polar orthorhombic (Pca21) ZrO2 with La on 3.12% of the cation sites, Y on 3.12% of the cation sites and compensating vacancies on 1.56% of the O sites (stress-free, one quasi-random Zr30LaYO63 cell) was studied in hybrid DFT (HSE06), where its average low-frequency dielectric constant at constant strain equals 25.4, its static dielectric tensor component ε_11 at fixed strain, with 1 along the long axis a equals 21.7, its static dielectric constant along b at fixed strain equals 26.5 and its κ along the polar axis c (static, fixed strain) equals 28.0.

a rearranged form of bare C54-TiSi2(001), after adsorbing 15.3 H per nm² (1.57 nm² cell) was studied in r²SCAN+rVV10 (remark: a rebuilt layer, which a real surface needn't reach; from a provisional projection), where its mean ICOHP of the intact back bonds to Si, Ti before the modification (surface Si bonded to 2 H of the added atoms) equals -2.75 eV and its mean ICOHP of the intact back bonds to Si, Ti after the modification (surface Si bonded to 2 H of the added atoms) equals -2.04 eV.

a freestanding (001)-oriented Hf0.5Zr0.5O2 thin film 6 cation layers thick, cut from the ferroelectric orthorhombic Pca2_1 phase (polar axis: c, cation order: alternating Hf/Zr planes, HF uptake per face: 1 per 26 Å² cell, face labels: by as-cut polarization) was studied in r²SCAN on r²SCAN+rVV10 geometries (remark: not checked against measurements; the film left that phase as it relaxed, and what it became depends on the search), where its surface excess energy per unit area relative to the parent crystal and gaseous HF at 0 K, averaged over both sides equals 0.446 J m-2 and its energy with respect to the bulk monoclinic (P21/c) phase and isolated HF at 0 K equals 177.9 meV per cation.

An Al atom (in C4H10AlO; bonded to O and C, and to 3 N of the surface) of the adsorbed product of the step N-H* + AlMe2(OiPr) → N-AlMe(OiPr)* + CH4 on NH2- and NH-covered beta-phase Si3N4(0001) (6.0 and 6.0 per nm², respectively) (at a coverage of 0.67/nm²) was studied in HSE06 ΔSCF on r²SCAN+rVV10 geometries (remark: not checked against measurements; the product may have lower forms), where its Al 2p3/2 CLS (ref. Al bonded to O and 2 C in gas-phase DMAI) equals -2.23 eV.

An O atom (neighbours Ga at 1.85 Å (which has 4 O), Zn at 1.99 Å (5 O), In at 2.19 Å (6 O)) in amorphous In-Ga-Zn oxide (In:Ga:Zn = 2:1:2) (defect-free, quenched sample 3, 1 eV broadening, energy scale calibrated to ZnO's measured peak) was studied in r²SCAN with half a core hole (remark: such values missed their lab check; a learned potential made the glass), where its O K-edge absorption onset at a cross section of 0.25 Mb equals 531.78 eV, its O K-edge XAS centroid (528–548 eV) equals 538.70 eV, its X-ray absorption peak energy E_p (O K edge, 1st of 2 peaks) equals 536.0 eV and its energy position of oxygen K-edge XANES peak 2 of 2 equals 545.4 eV.

the reaction [Ru(H2O)6]³⁺ + C2H2N3⁻ ⇌ [Ru(C2H3N3)(OH)(H2O)4]²⁺ + H2O in aqueous solution (ligand, in any protonation state: 1,2,4-triazole) was studied in PBE0-D3(BJ)/SMD//B3LYP-D4 with no outer waters (remark: the same calculation in ωB97M-V/SMD missed its lab check; the method's mean absolute error on like measurements is 8.8 log units), where its log10 K_assoc at T = 25 °C equals 31.5.

Within harmonic transition-state theory on RPBE//rev-vdW-DF2, the bond scission of adsorbed SiHCl that gives SiH* and Cl* on cobalt (0001) is found to have a log10 of the forward rate coefficient in s⁻¹ at 200 °C of 10.9, a log10 of the forward rate coefficient in s⁻¹ at 300 °C of 11.2, a log10 of the forward rate coefficient in s⁻¹ at 400 °C of 11.4 and a lg(k_rev/s⁻¹) at 300 °C, site-normalised, unit coverages of 8.4.

WSi2 (I4/mmm) (C11b crystal, compressed along [001], cell otherwise free to relax) was studied in DFT-PBEsol (remark: past the first instability in r2SCAN), where its σ_true (compression positive) at compressive strain ε = 18% equals 165.3 GPa, its σ_true (compression positive) at compressive strain ε = 20% equals 197.1 GPa, its σ_true (compression positive) at compressive strain ε = 22% equals 238.1 GPa, its σ_true (compression positive) at compressive strain ε = 24% equals 285.2 GPa, its σ_true (compression positive) at compressive strain ε = 26% equals 339.6 GPa and its σ_true (compression positive) at compressive strain ε = 28% equals 399.1 GPa.

The silicon self-interstitial in Ni3Si (Pm-3m) was studied in DFT-PBEsol (remark: the same calculation in r2SCAN missed its lab check on diffusion in compounds; its lowest form is Si on Ni's site plus Ni interstitial), where its barrier height for migration equals 0.37 eV, its Q (formation plus migration), stoichiometric crystal at 300 °C equals 4.61 eV and its activated-state energy for the defect jump, measured from the unreconstructed structure equals 0.17 eV.

An O atom (bonded to 3 In and 1 Zn at 2.08 to 2.33 Å) in amorphous InGaZnO4 (defect-free, quenched sample 3) was studied in LAK on r²SCAN geometries (remark: such values missed their lab check; a learned potential made the glass), where its ¹⁷O quadrupolar coupling constant C_Q equals 3.11 MHz.

An O atom (bonded to H and C) of gaseous 2,2,2-trifluoroethanol (CF3CH2OH) (single molecule in vacuum) was studied in r²SCAN ΔSCF on r²SCAN+rVV10 geometries, where its vacuum-referenced O 1s core-level binding energy calibrated against one experimental peak equals 539.88 eV, its oxygen 1s core-electron binding energy shift (ΔCEBE) from O bonded to 2 H in gaseous H2O equals -0.02 eV, its initial-state contribution to the O 1s core-level shift relative to O bonded to 2 H in gas-phase H2O equals 0.80 eV and its final-state effect on the O 1s core-electron binding energy shift from O bonded to 2 H in gaseous H2O equals -0.82 eV.

CaTiO3 in the perovskite structure with 3 Y and 3 Al substituting for Ca and Ti, respectively, per 8 f.u. (single-domain crystal at 0 K modeled by one zero-stress SQS, strain held fixed, space group P1, pseudocubic lattice constants a ≤ b ≤ c) was studied in DFT (LDA) (remark: the same calculation in r2SCAN+rVV10 missed its lab check; the perovskite cell's tilts and polarity may come from its cation order; the cell is polar, so this may be a frozen ferroelectric's response; r2SCAN+rVV10 overestimates undoped CaTiO3's permittivity), where its effective dielectric constant along the b axis over a ±1 MV/cm field range equals 53.7, its induced polarisation along the b axis at 1 MV/cm, in the stiffer sense equals 4.43 μC/cm2, its energy storage density at 1 MV/cm along b, in the stiffer direction equals 2.15 J/cm³, its change in polarization on applying 1 MV/cm along the softer of the ±b directions equals 4.90 μC/cm2 and its energy-storage density W at E = 1 MV/cm (E ∥ b, softer polarity) equals 2.43 J/cm³.

Within PW6B95-D3(BJ)//ωB97X-D3(BJ), the vapor-phase oxidative addition reaction between Rh(acac)(CO) and NH3 yielding RhH(acac)(NH2)(CO) (acac: acetylacetonate) (remark: the same calculation in ωB97M-V missed its lab check on transition metals' reaction enthalpies; a species has a lower, rearranged form) is found to have a reaction enthalpy ΔH_r (298 K) of -22.0 kJ/mol.

LaRu4B4 (P42/n) (r2SCAN structure) was studied in hybrid DFT (HSE06), where its Fermi velocity averaged over the Fermi surface equals 2.71 ×10⁵ m/s.

An O atom (bonded to 2 Ga and 1 Zn; 3.41 Å from the defect) at an O vacancy (charge +2; the missing O was bonded to 2 Ga and 1 Zn; nearest metals Ga at 2.1 Å, Zn at 2.4 Å, Zn at 3.1 Å, Ga at 3.2 Å and Zn at 3.5 Å) in amorphous In-Ga-Zn oxide (In:Ga:Zn = 1:1:2) was studied in LAK on r²SCAN geometries (remark: such values missed their lab check; a learned potential made the glass), where its ¹⁷O quadrupolar coupling constant C_Q equals 5.21 MHz.

Within PBEsol on HSE06 geometries, titanium incorporated on the hafnium sublattice in monoclinic HfO2 (P21/c) (defect charge +1, electron spin 1/2, point symmetry ~C1) is found to have a summed spin population Σρ(Hf) of -0.04 electrons, a summed spin population Σρ(O) of 1.07 electrons and a summed spin population Σρ(Ti) of -0.03 electrons.

solid Mo(iPr-amd)(C5Me5)(CO)2 (molecular crystal, SG Pnma, 4 f.u./primitive cell) was studied in rev-vdW-DF2 (remark: this method missed its lab check on differences between like compounds; this functional's sublimation energies depend on the pseudopotentials), where its sublimation energy excluding zero-point and thermal contributions equals 129.4 kJ/mol, its subl. enthalpy (298 K, ΔE_static − 2RT approximation) equals 124.5 kJ/mol, its intermolecular cohesive energy (molecules fixed in their crystal conformation) equals 132.6 kJ/mol and its negative of the intramolecular strain energy in the crystal equals -3.2 kJ/mol.

Within hybrid DFT (HSE06), La-doped ferroelectric orthorhombic HfO2 (Pca2_1) with 12.5% of the cations substituted, the dopants clustered on neighboring sites and charge-compensating vacancies on 3.12% of the O sites (cell and ions relaxed to zero stress, Hf28La4O62 cell, single-domain state, 1 along the long axis, 3 along P measured from the fluorite phase) (remark: not checked against measurements; the polar phase is strongly distorted) is found to have a second-order elastic constant C44 of 66 GPa, a second-order elastic constant C55 of 59 GPa and a second-order elastic constant C66 of 96 GPa.

Within ωB97M-V without VV10//ωB97X-D3(BJ), gaseous Rh(thd) (name: (2,2,6,6-tetramethyl-3,5-heptanedionato)rhodium) (remark: not checked against measurements; a ground state's spin is unsure; spin-contaminated) is found to have an electronic contribution to the mean static polarizability of 26.6 Å3.

the formation of CHCHCH* and C2* from CHCHCHCC* on the Si-terminated (111) face of CoSi2 precoated with silicon at 16.1 at./nm² (A = 1.12 nm²) was studied in rev-vdW-DF2 (remark: not checked against measurements; the products may have a lower form, or attract), where its reaction energy for separately adsorbed reactants and products equals 1.54 eV.

Within G0W0@r²SCAN + r²SCAN relaxation energies, hydrogen incorporated on the oxygen sublattice in orthorhombic perovskite PbZrO3 (Pbam) (occupying the 4g lattice site, which has 2 zirconium and 1 lead nearest neighbours at 2.21 Å on average) (remark: the host's gap is unsure; the carriers probably lie mostly on the host's atoms; not converged with the cell's size; not checked against measurements) is found to have a (1+/1-) thermodynamic transition level above the valence band edge of 3.52 eV.

the gas-phase reaction Ru(C2H5)Cp(CO)2 + HOSiH2OSiH2OH → Ru(OSiH2OSiH2OH)Cp(CO)2 + C2H6 (second reactant: a molecular model of a pair of neighbouring silanols; surface modeled: silica) was studied in PBE0-D3(BJ)//ωB97X-D3(BJ) (remark: not checked against measurements), where its reaction enthalpy ΔH_r (298 K) equals -21.0 kJ/mol.

Within r²SCAN+rVV10, the band of the symmetric C-H stretch of CH3 bonded to N (3 modes per cell) at the reacting site after the step O-H* + Hf(NEtMe)4 → O-Hf(NEtMe)3* + HNEtMe on amorphous SiO2 surface model (OH coverage = 4.1 nm⁻²) (simulation cell of 1.5 nm²) (remark: such values missed their lab check in r2SCAN+rVV10; one small patch, and a learned potential made the glass; the product may have lower forms) is found to have an intensity-weighted ⟨ν̃_harm⟩ of 2951 1/cm, an anharmonic vibrational frequency in the Morse approximation of 2821 1/cm and a harmonic wavenumber after deuteration (H → D) of 2120 1/cm.

Within DFT (r2SCAN), Ni diffusion along the Σ9 (114)[1-10] symmetric tilt grain boundary in bcc W (remark: this method missed its lab check; may depend on the cell's width) is found to have an E_m(Ni_i) along [22-1], interstitial or interstitialcy of 4.43 eV.

a shorted capacitor of tetragonal (P4mm) PbZr0.5Ti0.5O3 (001) between VO2-ended SrVO3(001) electrodes (17 cation planes thick, ending in PbO, ordered alloy, cubic perovskite SrVO3 strained to fit the film, abrupt single-domain model, planes counted from the interface that the polarization points away from) was studied in r²SCAN+rVV10 (remark: not checked against measurements), where its PDOS of cation plane 7 at the Fermi level equals 5.9e-07 per eV per cation, its PDOS of cation plane 8 at the Fermi level equals 2.2e-07 per eV per cation, its PDOS of cation plane 9 at the Fermi level equals 2.2e-07 per eV per cation, its PDOS of cation plane 10 at the Fermi level equals 3.4e-06 per eV per cation, its PDOS of cation plane 11 at the Fermi level equals 3e-06 per eV per cation and its PDOS of cation plane 12 at the Fermi level equals 6.9e-05 per eV per cation.

Within TASK, an O vacancy near the interface of amorphous Al2O3 on β-Ga2O3(-201) (5.4 Å into the amorphous Al2O3 from interface 2, at a site bonded to 3 Al) (remark: one site in one model; not converged with the cell's size; a lower structure may be missing; the same calculation in HSE06 missed its lab check) is found to have an effective Hubbard correlation energy U of the defect at charge +1 of -0.74 eV.

gaseous GaCl2(PH3) (name: dichloro(phosphine)gallium) was studied in B2GP-PLYP-D3(BJ)//ωB97X-D3(BJ) (remark: not checked against measurements), where its IP_vert equals 7.93 eV, its adiabatic ionization potential equals 6.64 eV, its VEA equals 1.61 eV, its EA_ad (anion is a loosely bound fragment complex) equals 2.67 eV and its anion vertical detachment energy (anion consists of loosely bound fragments) equals 3.59 eV.

A Ga atom (bonded to 4 O at 1.84 to 1.87 Å) in a-In-Ga-O (cation ratio In:Ga = 1:2) (pristine structure from quench run 1) was studied in HSE06 on r²SCAN geometries (remark: such values missed their lab check; a learned potential made the glass), where its ⁷¹Ga quadrupolar coupling constant C_Q equals -20.0 MHz.

the gas-phase dissociative electron attachment e⁻ + SiMe3(NEt2) → SiMe3 + NEt2⁻ was studied in CCSD(T)//ωB97X-D3(BJ) (remark: not checked against measurements), where its E_th (thermochemical, 0 K) equals 3.37 eV.

Within r²SCAN+rVV10//rev-vdW-DF2, Pt(MeCp)(CH3)3 adsorbed on Si-terminated PtSi(011) (axes b < a < c) precovered with 3.8 N(CH3)2 per nm² (A = 1.58 nm²) (remark: the same calculation in rev-vdW-DF2 missed its lab check on clean surfaces) is found to have a chemisorption or physisorption energy (negative if bound) of -0.60 eV.

Heusler MgNi2In (Fm-3m) (r2SCAN lattice parameters and atomic positions) was studied in DFT (r2SCAN), where its Fermi velocity averaged over the Fermi surface equals 6.74 ×10⁵ m/s.

Within a collision-limit estimate on r²SCAN-D4//PBE0-D3(BJ) with Lindemann falloff, the gas-phase reaction AlH2(CH2CHCH2) → AlH2 + CH2CHCH2 (remark: not checked against measurements) is found to have a log10 of an upper bound on the rate constant in s⁻¹ at 300 °C, in 100 Pa of N2 of -6.4.